First-principles data

Formula, System, Functional, Remark, Adsorption energy before reaction (negative if bound) [eV], Reaction energy (from the separated reactants to the separated products) [eV], "Reaction energy (from the separated reactants to the adsorbed products, before desorption) [eV]", Desorption energy of the gaseous product [eV]
α-cristobalite SiO2(101) with a single-silanol surface concentration of 4.9 × 10¹⁴ cm⁻², "reaction Al-O-H* + LaCp3 → Al-O-La(C5H5)2* + CpH (next cycle's ligand exchange; following O-H* + AlMe3 → O-AlMe2* + CH4 and then O-AlMe2* + H2O → O-AlMe(OH)* + CH4 and then O-AlMe(OH)* + H2O → O-Al(OH)2* + CH4; the grafted Al is bonded to one O and one OH of the surface), 1.63 nm² cell", rev-vdW-DF2//r2SCAN+rVV10, not checked against measurements; the reference surface relaxed to a lower form; the starting fragment isn't quite the equation's, -1.41, -0.78, -1.60, 0.82